First-principles data

Q: What does PET-OMAD-S (machine-learned potential) give for Cd2Zn6S7Se (P3m1) (remark: without LO-TO splitting)?
A: The top optical phonon is 338 cm-1.

Task: estimate the PBEsol result for an isolated sheet of ordered W0.5Mo0.5S2 (+1.5% in-plane uniaxial strain perpendicular to the shortest lattice vector).
Answer: mean electron mass 0.38 m_e

Task: estimate the HSEsol result for monoclinic TaNbO5 (No. 6) (under uniaxial strain of -1% in the [001] direction).
Answer: theoretical band gap 3.37 eV

Task: estimate the MACE-MPA-0 (machine-learned potential) result for monoclinic CuSn2CdO4 (No. 6).
Answer: lowest optical phonon at the zone centre (negative if imaginary) 59.03 cm⁻¹

Task: estimate the HSE06@PBE result for tetragonal LaLuAl2O6 (No. 121) (under biaxial strain of +1.5% in the (001) plane).
Answer: theoretical band gap 5.76 eV

Q: What does MACE-MPA-0 (machine-learned potential) give for tetragonal FePt2Ni (No. 123) (under uniaxial strain of +2.4% in the [001] direction)?
A: The energy relative to the unstrained cell is 3.736 meV/atom and the uniaxial stress, positive in tension is 3.942 GPa.

Task: estimate the PBE result for tetragonal TiV4Si3 (No. 140).
Answer: volume 13.4 Å³/atom

Task: estimate the LDA result for an isolated sheet of AsGaSe2Te.
Answer: theoretical band gap 0.00 eV